Simulation summary

* Ba3ZrTi2O9 (space group P4/mmm): optB88-vdW mean electron effective mass 0.65 m_e
* IrRh (space group Pmmm), under uniaxial strain of -0.5% in the [001] direction: optB88-vdW density of states within about 0.2 eV of the Fermi level 1.139 states/eV per atom